Simulation summary

Ca/Zr co-substituted GaN in the layered hexagonal phase, kept flat, with cation-site fractions of 16.7% and 16.7%, respectively, clamped to the wurtzite phase's (0001) plane at -2% biaxial strain, one quasi-random Ga32Ca8Zr8N48 cell by DFT (PBEsol) (remark: not checked against measurements) => a-axis lattice parameter 3.289 Å, c-axis lattice parameter 5.415 Å
InGaZnO4 (R3m) with P on 11.1% of the Zn sites (1.4×10²¹ cm⁻³), crystal with Ga and Zn in separate layers, periodic array of neutral dopants, at the undoped r2SCAN lattice, site symmetry m, no spin-orbit coupling by LAK on r²SCAN geometries (remark: not checked against measurements; the host is distorted throughout the cell; another form is close in energy, and other methods may prefer it) => doping-induced shift of the lowest level of the split conduction band edge -0.968 eV, spectral weight of the lowest CBM-derived level 29 %, conduction band edge shift ΔEc on doping (second-lowest split level) 0.292 eV, spectral weight of the second-lowest sublevel of the split CBM 66 %
alpha-cristobalite SiO₂ (101) surface, single silanol coverage 4.9 /nm², reaction O-Co(iPr-amd)* + H2O → O-Co(OH)* + HiPr-amd (co-reactant's ligand exchange; following O-H* + Co(iPr-amd)2 → O-Co(iPr-amd)* + HiPr-amd; the grafted Co is bonded to one O and one OH of the surface; iPr-amd = N,N'-diisopropylacetamidinato), 1.63 nm² cell by r²SCAN+rVV10 (remark: not checked against measurements; the reference surface isn't in its lowest form; the reference surface relaxed to a lower form) => adsorption energy before reaction (negative if bound) -0.84 eV, reaction energy ΔE, separated reactants → separated products 0.95 eV, best-site reaction energy including product desorption, from separated reactants to separated products (best of the sites found) 0.54 eV, energy change from separated reactants to products still adsorbed on the surface -0.94 eV, desorption energy of the volatile product 1.89 eV
In-Ga-Zn oxide (amorphous, 1:1:2 metal atomic ratio), Zn atom (bonded to 4 O; 2.90 Å from the defect) at interstitial H (charge +1; as a hydroxyl; nearest metals Ga at 2.5 Å, In at 2.7 Å, Zn at 2.7 Å, Zn at 2.7 Å and Zn at 2.9 Å) by DFT (r2SCAN) (remark: not checked against measurements; a learned potential made the glass; without the cell's charged background, about 0.2 eV higher per unit of positive charge; with the core hole its sign may differ) => Zn 1s binding energy shift without final-state effects, relative to the Zn average in the defect-free film -0.07 eV, initial-state Zn 1s core-level shift (CLS) from the same atom's binding energy in the pristine structure 0.09 eV
HF-induced Si-Br cleavage in Si(SiH₃)₃-Br (halogen-etched Si cluster model, aqueous), 6 further explicit waters, etchant at 1 mol/L, associative path by LC-ωPBE-D3(BJ)/SMD//B3LYP-D4 (remark: this method missed its lab check; rough, as its top isn't a saddle) => ΔG‡(25 °C, largest rise from reactants or any earlier minimum) 34.8 kJ mol⁻¹, decadic logarithm of the Eyring–Polanyi rate per bond in s⁻¹ at 25 °C with etchant at 1 mol dm⁻³ 6.7
polar orthorhombic HfO₂ (space group 29) with cation-site Ba at 6.25% and compensating O vacancies on 3.12% of the O sublattice, clamped to the polar phase's (111) plane at -2% biaxial strain, in its own lowest orientation, one quasi-random Hf30Ba2O62 cell by r²SCAN+rVV10 (remark: not checked against measurements) => film energy relative to the polar orthorhombic phase (Pca2_1) film 0.0 meV per formula unit
W in Im-3m, randomly placed Sn atoms on W sites, 6.0 per 100 lattice sites by DFT (PBEsol) => DOS at EF 0.41 states/(eV atom)
Be/Ti co-substituted AlN in the layered hexagonal phase, kept flat, with cation-site fractions of 12.5% and 12.5%, respectively, stress-free, one quasi-random Al36Be6Ti6N48 cell by r²SCAN+rVV10 (remark: not checked against measurements) => a-axis lattice parameter 3.270 Å, c-axis lattice parameter 4.188 Å
thermal ALD cycle for Ni₂Al₃ on the Al-terminated (101̄1) face of Ni₂Al₃ (first half-cycle Ni(acac)2, second half-cycle AlH(CH₃)₂), doses: 10 Pa for 2 s then 100 Pa for 10 s, with 5 s purges, acac: acetylacetonate by a mean-field microkinetic model on optB88-vdW//rev-vdW-DF2 (worse than guessing on published processes) (remark: this model missed its lab check; the precursor already loosens a ligand as it lands; the model has no sink for the precursor's carbon, so any that stays limits growth; the cycles deposit an excess of the co-reactant's metal, with solid C favoured; the co-reactant alone keeps depositing its own metal) => net Al gain per ALD cycle at a substrate temperature of 300 °C 5800 atoms/nm², net Ni gain per ALD cycle at a substrate temperature of 300 °C 0.00 atoms/nm²
zircon-type ZrSiO₄, Rh replacing Si by hybrid DFT (HSE06) (remark: less sure for a partly filled d or f shell; the host's gap may be too narrow) => (1-/2-) thermodynamic transition level above the valence band edge 4.06 eV, (1-/2-) thermodynamic transition level below the conduction band edge 2.40 eV
pristine Pt(111), ordered monolayer of the thiol C10H5F17S (R-SH → RS* + ½ H2, R = 1H,1H,2H,2H-perfluorodecyl), 3 molecules per nm², 1 per cell by BEEF-vdW on rev-vdW-DF2 geometries (remark: this kind of calculation missed its lab check; such changes were mostly too negative) => work function shift relative to the uncoated surface -0.15 eV
(2×1)-reconstructed Si₀.₅Ge₀.₅(100) surface with each dimer atom terminated by one hydrogen atom, etch step (*GeH)(*Si)2SiH + Cl2(g) → (*Si)2SiHCl + *GeHCl (Cl2 breaking the Si-Ge dimer bond), at the Si that starts bonded to H at 1.49, Si at 2.35, Si at 2.36 and Ge at 2.46 Å, whose 2.46 Å bond breaks, 1.22 nm² cell by r²SCAN+rVV10 (remark: its k-points omit Γ, so the gap may be too wide; one random arrangement of the alloy) => slab valence band maximum (VBM) including surface states, relative to vacuum, before reaction -5.06 eV, E_LUMO − E_vac of the slab before reaction -3.38 eV